Calculations on a sheet of Zn2PbGeO4 with DFT (PBE) (remark: doubtful) yield an ionization potential of 4.28 eV.